compound, space group, theory, "E_mix (ref. Al5As3Se3 and Sc5As3Se3, both Pmm2) [meV per atom]"
Sc4AlAs3Se3, "Pmm2, #25", rMS-RPBEl, 4.396